Simulation summary

- Cl6FeK2Na (space group #225): r2SCAN+U+rVV10 closest Fe–Cl contact distance 2.38 Å, closest Na–Cl contact distance 2.64 Å, closest K–Cl contact distance 3.55 Å
- C18H16O5 (space group #9): r2SCAN+rVV10 closest C–H contact distance 1.08 Å, closest C–O contact distance 1.21 Å, shortest C–C bond length 1.35 Å